crystal	symmetry	case	theory	result
NaIn$_4$GeSb$_3$	P$\bar{4}$3m	start: HSE06	G0W0 from HSE06 with spin-orbit coupling	G₀W₀ margin of the topological class 0.10 eV; signed inversion gap at the G0W0 level (negative when bands are inverted) -0.10 eV; lasting inversion energy E$_{inv}$ at the G_0W_0 level -0.10 eV
YWB4	Cmmm	start: HSE06	G0W0 from HSE06 with spin-orbit coupling	G₀W₀ margin of the topological class 0.80 eV; signed inversion gap at the G0W0 level (negative when bands are inverted) 0.80 eV